| Formula | Symmetry | Theory | Remark | Highest Γ-point phonon frequency [cm⁻¹] | measured |
|---|---|---|---|---|---|
| Ni₂NH | P4̄m2 | PET-OMAD-S (machine-learned potential) | without LO-TO splitting | 1440 | - |
| elemental sulfur | P3₂21 | PET-OMat-S (machine-learned potential) | without LO-TO splitting | 487 | S (orthorhombic (rhombic), Fddd): highest zone-centre phonon 473 cm⁻¹ (polycrystal, 300 K, Raman-active Ag internal mode, Raman scattering) |